Calculated properties

- film of Mo(100) on RbLaS₂(101̄4): r2SCAN+rVV10 (remark: this method failed a lab check: work of separation) interface separation energy 1.50 J/m^2
- P-3m1 NiTe2(0001) on Cmcm Pd3S(001): r2SCAN+rVV10 interface separation energy 1.55 J/m^2, shortest nearest-neighbour distance across the interface 2.53 Å, Φ(NiTe₂) − Φ(Pd₃S) -0.32 eV
- film of Nb₅Si₃(101) on Mo₅Si₃(101): r2SCAN+rVV10 interface separation energy 5.71 J/m^2, shortest nearest-neighbour distance across the interface 2.50 Å, Φ(Nb₅Si₃) − Φ(Mo₅Si₃) -0.74 eV
- film of MgAg(100) on ZrB₁₂(100): r2SCAN+rVV10 interface separation energy 2.46 J/m^2, shortest nearest-neighbour distance across the interface 2.17 Å, Φ(MgAg) − Φ(ZrB₁₂) -1.39 eV
- film of BP(100) on ScN(100): r2SCAN+rVV10 interface separation energy 2.60 J/m^2, shortest nearest-neighbour distance across the interface 1.45 Å, interface dipole Δ 1.39 eV
- P-62m Pd2Ge(10-11) on P63/mmc C(0001): r2SCAN+rVV10 interface separation energy 0.59 J/m^2, shortest nearest-neighbour distance across the interface 2.39 Å, Φ(Pd₂Ge) − Φ(C) 0.24 eV
- Pm-3m Ni3Si(110) on P4/mmm TiAlN2(001) [rock salt (100)]: r2SCAN+rVV10 interface separation energy 3.51 J/m^2, shortest nearest-neighbour distance across the interface 1.90 Å, Φ(Ni₃Si) − Φ(TiAlN₂) 2.75 eV
- film of Mg(0001) on CuAlTe₂(110): r2SCAN+rVV10 (remark: this method failed a lab check: work of separation) interface separation energy 0.71 J/m^2